Σ5 (001) coincidence-site-lattice twist boundary decorated with ruthenium in body-centred cubic molybdenum, substituting for Mo, 1.01 solute atoms per nm²
functional: r2SCAN meta-GGA
min. Ru-Mo interatomic distance, d_min: 2.47 Å
ruthenium solute charge by Bader partitioning: -0.88 e
solute-induced expansion normal to the boundary (relative to the clean boundary): -0.02 Å